compound  symmetry  theory  cell volume per atom [Å^3/atom]
Na2Cd4S5  P3m1  r²SCANh  24